Calculated properties

Compound; Symmetry; Case; Functional; Remark; Result
La2 Pt1; R3̄m; -; r2SCAN; -; incompressibility 24 GPa
Mo5 Nb6 Pt1; Immm; gap: HSE06; Meep, on PBEsol; -; "best focus (BF) difference between two pitches on the photomask 13.5 nm; dense L/S contrast of the mask 91.1 %"
TlTeI3; P21/c; -; HSE06; -; formation enthalpy -0.3 eV atom⁻¹
Ho3 P2 S1; Immm; -; r2SCAN; -; formation enthalpy -2.1 eV atom⁻¹
Ag1 S3 Sr1 Y1; Cmcm; -; r2SCAN+rVV10; -; "density ρ 4.64 g cm⁻³; formation energy with respect to competing phases 24 meV/atom; energy of cohesion 4.98 eV atom⁻¹"
CdZn2O3; Cc; -; r2SCAN; -; cell volume per atom 13 Å^3/atom
Na2 Se3 Zr1; C2/m; -; DD-RSH-CAM with spin-orbit coupling; -; calculated difference between the lowest direct and fundamental band gaps (E_dir − Eg) in DD-RSH-CAM 0.26 eV
Sn3Te4; R-3m; -; Boltzmann equation in the hybrid HSE06+D3; relaxed again to a volume 9% smaller than its try's; "off-diagonal share of the phonon thermal conductivity at 300 K calculated with HSE06 4.83 %; average frequency-normalised phonon broadening at 300 K at the HSE06 level 1.5 %"